Calculations on WMg in No. 65 ((001)-plane biaxial strain: +0.75%) with GGA-PBEsol yield a longest distance from Mg to its first shell of neighbours of 3.369 Å and a strain normal to the (001) plane of -0.339 %.